Cs2LiTlBr6 (Fm-3m) was studied in r2SCAN+rVV10, where its occupied Br 4p band centre relative to the VBM equals -1.13 eV.

Ba1 P1 Sb1 (P2_1/m) was studied in r2SCAN+rVV10, where its average Ba Bader charge equals 1.31 e, its average Sb Bader charge equals -0.48 e and its average P Bader charge equals -0.83 e.

Fe1 Ga2 Pt8 (C2/m) was studied in r²SCAN, where its Fe 3d contribution to N(E_F) in states per eV per Fe atom equals 0.69, its Pt 5d contribution to N(E_F) in states per eV per Pt atom equals 0.73, its Ga 4s contribution to N(E_F) in states per eV per Ga atom equals 0.071 and its Ga 4p contribution to N(E_F) in states per eV per Ga atom equals 0.21.

Ba1 Rh1 Sn2 (Cmcm) was studied in r²SCAN, where its density of states at the Fermi energy equals 0.43 per eV per atom.

Within r²SCAN, Au1 Ga1 Hf4 N2 (P-6m2) is found to have a magnitude of e²qQ/h at the N site of 0.235 MHz and a highest zero-field quadrupole resonance frequency of the N nuclei of 0.176 MHz.

C1 Mg1 Rh3 (Pm-3m) was studied in r²SCAN, where its optical reflectivity R at 450 nm equals 53 %, its optical reflectivity R at 550 nm equals 63 %, its optical reflectivity R at 633 nm equals 59 % and its optical reflectivity R at 650 nm equals 58 %.

Within r²SCAN, Ga2 In1 Mg8 (P-1) is found to have a 24 component of the elastic stiffness tensor in Voigt notation of -0.2 GPa, a 25 component of the elastic stiffness tensor in Voigt notation of 0.4 GPa, a 26 component of the elastic stiffness tensor in Voigt notation of -0.6 GPa, a 34 component of the elastic stiffness tensor in Voigt notation of 1.2 GPa, a 35 component of the elastic stiffness tensor in Voigt notation of -1.6 GPa and a 36 component of the elastic stiffness tensor in Voigt notation of 1.5 GPa.

Within r²SCAN, Zr4TiBi (C2/c) is found to have a magnitude of e²qQ/h at the Bi site of 309 MHz and a highest zero-field quadrupole resonance frequency of the Bi nuclei of 51.2 MHz.

C12H12Ho2N2O16 (P-1) was studied in r2SCAN+rVV10, where its energy spacing of the two uppermost valence bands equals 0.07 eV.

Br1 I2 Na3 (Immm) was studied in r2SCAN + spin-orbit coupling, where its spin splitting of the valence band equals 0.00 meV, its spin-splitting coefficient α_VB equals 0.00 eV Å, its conduction-band spin splitting equals 0.00 meV and its k-linear conduction-band spin-splitting coefficient equals 0.00 eV Å.

Within r²SCAN, Nb4 Rh1 Ti4 (I4/mmm) is found to have an ε_2^inter(0.5 eV) of 123, an ε_2^inter(0.75 eV) of 82, an ε_2^inter(1 eV) of 51, an ε_2^inter(1.25 eV) of 41, an ε_2^inter(1.5 eV) of 39 and an ε_2^inter(2 eV) of 26.

Within HSE, Cl2 F2 In2 Zn1 (C2/m) is found to have a computed bandgap of 2.09 eV.